Computed values

Sr<sub>2</sub>ScReO<sub>6</sub> (Fm-3m) | SevenNet-l3i5 (machine-learned potential) | volume 13.3 Å³ per atom
ordered AlAs<sub>0.5</sub>Sb<sub>0.5</sub> (R3m) | r2SCAN meta-GGA (remark: doubtful: it includes the strain energy of another functional's geometry) | energy of formation -0.41 eV per atom
TiTa<sub>2</sub>CN<sub>2</sub> (P-3m1) | r2SCAN+rVV10 (remark: doubtful: it includes the strain energy of another functional's geometry) | energy of formation -1.31 eV per atom
Mn2Pt3C (P4332) | DFT (PBE) | largest spin moment on one atom 3.600 μB
Fe<sub>2</sub>IrPd (P4/mmm), +1.6% isotropic strain within the (001) plane | r2SCAN meta-GGA | net moment 0.00 μB per atom
CuIn<sub>4</sub>AuSn<sub>4</sub> (C2), +0.75% isotropic strain within the (001) plane | DFT (PBEsol) (remark: doubtful) | energy relative to the unstrained cell 0.631 meV/atom
SnGe<sub>2</sub>Te<sub>3</sub> (Immm) | DFT-LDA (remark: doubtful: so small a gap may close between the k-points) | calculated band gap 0.04 eV
W<sub>3</sub>Mn<sub>3</sub>Pt<sub>2</sub> (P-6m2) | r2SCAN meta-GGA (remark: doubtful: it includes the strain energy of another functional's geometry) | energy of formation 0.16 eV per atom